DFT results

1. PaAs(100) surface (Fm3̄m, #225): DFT (r2SCAN) surface energy 1.1 J/m²
2. CaNd₆Sc₇Te₁₄(21̄1̄3) surface (R3̄, #148): DFT (r2SCAN) surface energy 0.5 J/m²
3. Nd2Zn6Ge3 (P-62m), (10-10) surface: DFT (r2SCAN) surface energy 1.1 J/m²
4. TcOsGa₂AlGe(131̄) surface (C2, #5): DFT (r2SCAN) (remark: may be polar) surface energy 1.8 J/m²
5. HfTaB₄(101̄2) surface (P6/mmm, #191): DFT (r2SCAN) surface energy 2.3 J/m²
6. CsAu₂Cd₂(102) surface (I4/mmm, #139): r2SCAN+rVV10 surface energy 0.6 J/m²
7. Ca₄Ta₃NbN₈(141) surface (P2/m, #10): DFT (r2SCAN) surface energy 1.0 J/m²
8. Fe3Pd (Fm-3m), (211) surface: DFT (r2SCAN) surface energy 2.2 J/m²
9. Ba₄LuYGa₂O₁₀(101) surface (P1̄, #2): DFT (r2SCAN) surface energy 1.0 J/m²
10. Cs₃In₅Cl₁₂(221) surface (Im3̄m, #229): r2SCAN+rVV10 (remark: perhaps lowered by a distortion) surface energy 0.1 J/m²
11. C40 niobium disilicide(213̄1) surface: DFT (PBEsol) surface energy 2.4 J/m²
12. LaLu(BO₃)₂(011) surface (P1̄, #2): DFT (r2SCAN) surface energy 0.8 J/m²